First-principles data

Formula & Symmetry & System & Theory & Remark & Result \\
\hline
V7Ni & Im-3m & Cu substituting for Ni, 1 in 4 & BEEF-vdW & - & density of states within about 0.4 eV of the Fermi level 1.462 states/eV per atom \\
CaHfP$_{4}$Y$_{2}$ & P2/m, #10 & - & GGA-PBEsol & - & density of states within about 0.4 eV of the Fermi level 0.163 states/eV per atom \\
GeSi$_{9}$W$_{5}$ & I4mm, #107 & Ti$_{\mathrm{W}}$ center (site 3 of 5), 10% Ti & v2-sregTM & - & density of states within about 0.4 eV of the Fermi level 0.199 states/eV per atom \\
GeHf$_{4}$Si & I422, #97 & neutral v$_{\mathrm{Hf}}$ center, 24-atom cell & GGA-PBEsol & - & density of states within about 0.4 eV of the Fermi level 0.691 states/eV per atom \\
Zr10AlSnSb4 & I422 & Cd substituting for Sb, 25% Cd & GGA-PBEsol & - & density of states within about 0.4 eV of the Fermi level 0.858 states/eV per atom \\
Au$_{7}$In$_{2}$MnSb$_{2}$ & I4/mmm, #139 & - & WC & not the ground state & density of states within about 0.4 eV of the Fermi level 0.441 states/eV per atom; spin polarisation near the Fermi level -10.19 %; largest spin moment on one atom 4.327 μB \\
AgGaZn & P3m1, #156 & - & DFT-LDA & doubtful & density of states within about 0.4 eV of the Fermi level 0.326 states/eV per atom \\
ClNb$_{4}$S$_{12}$Se$_{11}$Sn$_{8}$ & P3m1, #156 & - & r²SCAN+D3(BJ) & - & density of states within about 0.4 eV of the Fermi level 0.204 states/eV per atom \\
MoN & P3m1 & Bi substituting for Mo, 1 in 18 & GAM & - & density of states within about 0.4 eV of the Fermi level 0.570 states/eV per atom \\
V7Mo & R-3m & Fe substituting for Mo, 1 in 4 & MS-PBEl & - & density of states within about 0.4 eV of the Fermi level 1.377 states/eV per atom \\
CoMoNi$_{2}$ & I4/mmm, #139 & - & HSE & - & density of states within about 0.4 eV of the Fermi level 0.601 states/eV per atom \\
Ba$_{3}$NaO$_{9}$Ru$_{2}$ & P-3m1, #164 & - & vdW-DF & - & density of states within about 0.4 eV of the Fermi level 0.648 states/eV per atom \\
cubic perovskite potassium trifluorocuprate(II) & - & Li$_{\mathrm{Cu}}$ center, 1 in 7 & HSE & - & density of states within about 0.4 eV of the Fermi level 0.205 states/eV per atom \\
ZrNbI6 & C2/m & - & GGA-PBEsol & - & density of states within about 0.4 eV of the Fermi level 0.762 states/eV per atom \\
PdNiGe & P4/nmm & Si substituting for Ge, 1 in 8 & r²SCAN+SOC & - & density of states within about 0.4 eV of the Fermi level 0.208 states/eV per atom \\
L12 Ir$_{3}$Nb & - & Ta$_{\mathrm{Ir}}$ center, 1 in 24 & r²SCAN & - & density of states within about 0.4 eV of the Fermi level 0.428 states/eV per atom \\